First-principles data

According to DFT (r2SCAN), MgCd3Te2Se2 (space group Pm, #6) (remark: doubtful: it includes the strain energy of another functional's geometry) has a formation energy from the elements of -0.8 eV atom⁻¹.
At the DFT (PBEsol) level, Cu2PdSn (space group F-43m) shows a formation energy from the elements of -0.2 eV atom⁻¹.